## gaseous CFBr2I, name: dibromofluoroiodomethane
binary-encounter-Bethe (BEB) theory on Hartree-Fock orbitals with an ωB97M-V threshold results
remark: not checked against measurements
total electron ionization cross section at 70 eV: 14.6 Å²
total electron ionization cross section at 100 eV: 13.9 Å²
total electron ionization cross section at 200 eV: 10.7 Å²
total electron ionization cross section at 500 eV: 6.17 Å²
total electron ionization cross section at 1000 eV: 3.71 Å²

## ZnO (#186), T2-type planar fault (I3) lying on (0001)
PBEsol on r2SCAN geometries results
remark: not checked against measurements
planar fault energy: 53.3 mJ/m²

## adsorbate-free Al(111), surface Al atom (bonded to 9 Al, and to Cl of the adsorbate; 0.2 Å above the adsorbate-free surface's top heavy atom; one of 2 alike) beside intact adsorbed SiH2Cl2, adsorbed at an areal density of 0.91/nm²
r2SCAN+rVV10 results
remark: partly dissociated, with a bond stretched by over 18%; at best metastable, as a reacted form is lower
lower end of the Al–Al bond-length range: 2.80 Å
maximum Al–Al bond length: 2.99 Å
Al–Cl bond length to the adsorbate: 2.34 Å

## vacancy-compensated Al-doped ZrO2 in the antipolar Pbca structure, 12.5% Al on cation sites, 3.12% V_O on O sites, fully relaxed Zr28Al4O62 supercell, one special quasi-random structure
r2SCAN+rVV10 results
effective CN of Al: 5.1
average length of bonds to Al: 1.911 Å
effective CN of Zr: 6.6
average length of bonds to Zr: 2.140 Å
effective CN of O: 3.2
average length of bonds to O: 2.103 Å

## Sigma 25 (710)[001] symmetric tilt CSL boundary in Fe (BCC)
r2SCAN results
remark: not checked against measurements
perfect-crystal cleavage energy for the planes of the boundary: 4.83 J/m^2

## InGaZnO4 (amorphous, low density, 5.24 g/cm³), Zn atom (bonded to 4 O; 3.67 Å from the defect) at interstitial H (charge -1; as a hydroxyl; nearest metals Zn at 2.4 Å, Zn at 2.5 Å, Zn at 2.6 Å, In at 3.1 Å and Ga at 3.3 Å)
r2SCAN results
remark: such values missed their lab check; a learned potential made the glass; metals trap two of the electrons, and in HSE06 such forms are almost never as stable as charge +1; includes a lasting rearrangement of the glass
⁶⁷Zn quadrupole coupling constant (C_Q): -26.3 MHz
quadrupolar asymmetry: 0.40

## Al3Sc (Pm-3m), P trapped at a vacancy of Sc, P next to 8 Al and 1 Sc
r2SCAN results
q_Bader(P): -2.48 e
P Bader volume: 26.8 Å^3

## amorphous indium-gallium oxide (3:1 In:Ga), O atom (neighbours Ga at 1.92 Å (which has 5 O), In at 2.11 Å (6 O), In at 2.14 Å (6 O), In at 2.63 Å (6 O); 2.02 Å from the defect) at an O vacancy (charge +1; the missing O was bonded to 3 In and 1 Ga; nearest metals Ga at 1.7 Å, In at 1.9 Å, In at 2.4 Å, In at 3.2 Å and Ga at 3.4 Å)
LAK on r2SCAN geometries results
remark: not checked against measurements; a learned potential made the glass; it may ionize in a larger cell; this form is never the stable one in HSE06
¹⁷O Fermi contact term: -47.6 MHz
smallest-magnitude principal value of the ¹⁷O hyperfine tensor: -40.2 MHz
principal ¹⁷O hyperfine coupling constant of intermediate magnitude: -40.5 MHz
principal ¹⁷O hyperfine coupling constant of largest magnitude: -62.1 MHz